First-principles data

[PBEsol ΔSCF on r2SCAN+rVV10 geometries] α-cristobalite SiO2(101) slab with single (Q3) silanols at a coverage of 4.9 nm⁻², V atom (in Cl2H2NV; bonded to N and 2 Cl, and to O of the surface) of the adsorbed product of the step O-VCl3* + NH3 → O-VCl2(NH2)* + HCl (earlier: VCl4 binds at O-H and loses Cl as HCl), areal coverage of 0.61 per square nanometer (remark: its lab check passed, but had no case like this; its calibration, in a metal, may not carry over; the product may have lower forms; less sure, as electrons probably drifted into a level that the hole pulls down; about the mean of a spin-split line; less sure for a transition metal in a compound): binding energy Eb of the vanadium 2p3/2 level with respect to the vacuum level of the surface without adsorbates (calibrated to one measured line) = 521.72 eV